Compound  Symmetry  Functional  Result  experiment
anti-B-sesquioxide-type Mg₃N₂  -  r²SCAN  density ρ 2.91 g/cm³; cohesive energy (E_coh) 3.77 eV/atom  Mg3N2 (Ia-3): cohesive energy = 439.58 kcal/mol (0 K); Mg3N2 (cubic, Ia-3): density = 2.71 g/cm³ (298 K)
nickel palladium germanide NiPdGe  P4/nmm  r²SCAN  density ρ 9.75 g/cm³; decomposition energy (negative if stable) -45 meV per atom; cohesive energy (E_coh) 4.65 eV/atom; density of states at the Fermi level 0.15 per eV per atom  density = 9.74 g/cm³ (PbFCl type, X-ray density, X-ray diffraction)
cesium rhodium sulfide Cs₂Rh₃S₆  C2/m  r²SCAN  density ρ 4.85 g/cm³; decomposition energy (negative if stable) 9 meV per atom; cohesive energy (E_coh) 4.03 eV/atom; density of states at the Fermi level 0.65 per eV per atom  -
hafnium molybdenum oxide HfMoO₄  C2/m  r2SCAN+U  density ρ 7.72 g/cm³; decomposition energy (negative if stable) 56 meV per atom  -